Task: estimate the PBE result for Sr2Ag2AsPb (space group P-6m2).
Answer: cell volume per atom 29 Å^3/atom